Simulation summary

At the DFT (r2SCAN) level, O vacancy in the vicinity of the a-InGa3Zn2O8/a-HfO2 interface (within a-HfO2, 5.5 Å beyond interface 2, first shell of 4 Hf) (remark: one site in one model; one charge is only metastable; a nearby site is lower; a lower state of another sort isn't counted; a lower structure may be missing; the same calculation in HSE06 missed its lab check) shows a (+2/+1) charge transition level above the VBM of amorphous InGa3Zn2O8 of 2.24 eV.

At the TASK level, extra O atom at an interstitial site near the amorphous Al2O3/amorphous InGa3Zn2O8 interface (site in a-Al2O3 at 2.9 Å from interface no. 2, bound to 2 O in the +2 state and to 3 Al in the -2 state) (remark: one site in one model; a metastable level in HSE06; the same calculation in HSE06 missed its lab check) shows a (0/-1) charge transition level above the VBM of amorphous InGa3Zn2O8 of 1.21 eV and a (-1/-2) charge transition level above the VBM of amorphous InGa3Zn2O8 of 1.42 eV.